Calculated properties

model structure 4 for the SiO2-on-Si(001) system, O atom (bonded to 2 Si at 1.64 Å with an angle of 130°; 3.6 Å from the defect's centre; 1.2 Å into the amorphous SiO2 from the interface) at a Si dangling bond (backed by three Si, a model of the Pb1 centre) (charge 0; spin moment 1 μB; 0.8 Å into the Si from the interface) in a stack
functional: hybrid DFT (HSE06)
remark: one small model of the interface
q_IAO(O) in the ground state: -0.90 e